DFT (PBEsol) predicts that Tl3K2RbI6 [C2/m, No. 12] (remark: doubtful: it relaxed to a cell whose proportions differ from the given one's by over 8%) has an incompressibility of 15 GPa.

DFT (PBEsol) gives GaPd3 [P6_3/mmc, No. 194] an incompressibility of 188 GPa.

PET-MAD-S 1.6 (machine-learned potential) predicts that Hg3STe2 [Imm2, No. 44] has an incompressibility of 43 GPa.

PET-OMat-S (machine-learned potential) predicts that Pd4Ca4AsP3 [Fmm2, No. 42] has an incompressibility of 72 GPa.

LC-ωPBE predicts that Al3GaSb2As2 [Amm2, No. 38] has an incompressibility of 78 GPa.

DFT (PBEsol) gives Al4Rh2Ir [Cmmm, No. 65] an incompressibility of 182 GPa.

DFT (PBEsol) gives PtIrLa3 [C2/m, No. 12] an incompressibility of 58 GPa.

DFT (PBEsol) predicts that Bi2Mg4N [I4/mmm, No. 139] has an incompressibility of 60 GPa.

r2SCAN meta-GGA predicts that Sc3Y5As2P6 [R-3m, No. 166] has an incompressibility of 91 GPa.

DFT (PBEsol) predicts that PdFr2Br6 [Fm-3m, No. 225] has an incompressibility of 11 GPa.

DFT-LDA gives Os3CoV4 [Im-3m, No. 229] an incompressibility of 306 GPa.

DFT (PBEsol) gives AlAg2F5 [Immm, No. 71] an incompressibility of 73 GPa.

PET-MAD-S 1.6 (machine-learned potential) predicts that ZnAg8Au2 [C2/m, No. 12] has an incompressibility of 91 GPa.

SevenNet-0 (machine-learned potential) predicts that Cd3MgSeTe3 [P3m1, No. 156] has an incompressibility of 37 GPa.

DFT (PBEsol) predicts that Ga5PAs4 [Imm2, No. 44] has an incompressibility of 72 GPa.

DFT (PBEsol) gives ZnCd4S5 [R3m, No. 160] an incompressibility of 63 GPa.

DFT (PBEsol) gives Bi2Ti3HfP2 [P3m1, No. 156] an incompressibility of 116 GPa.

EAM (force field) predicts that CuPd2Pt3 [P-3m1, No. 164] has an incompressibility of 241 GPa.

MEAM (force field) predicts that NiV8 [I4/mmm, No. 139] has an incompressibility of 170 GPa.

MACE-MPA-0 (machine-learned potential) gives Ga3AlIn6P2As8 [C2, No. 5] an incompressibility of 59 GPa.

r2SCAN meta-GGA predicts that Sc5GeSeS4 [C2/m, No. 12] has an incompressibility of 81 GPa.

HSE06 hybrid DFT gives CaO2 [Immm] an incompressibility of 98 GPa.

PET-MAD-S 1.6 (machine-learned potential) predicts that Sn2Cu2Mg2Sr [R-3m, No. 166] has an incompressibility of 51 GPa.

MACE-MPA-0 (machine-learned potential) gives FeCrCu4Si2Se8 [Amm2, No. 38] an incompressibility of 63 GPa.